Simulation summary

| compound | system | functional | remark | energy of the separated products relative to the separated reactants [eV] |
|---|---|---|---|---|
| 4H-SiC(0001), with one H on each top Si atom | reaction Si-H* + Hf(NMe2)4 → Si-Hf(NMe2)3* + HNMe2 (Hf(NMe2)4 = tetrakis(dimethylamido)hafnium), 0.98 nm² cell | optB88-vdW//r2SCAN+rVV10 | not checked against measurements; on the hexagonally stacked one of this polytype's two terraces | 0.19 |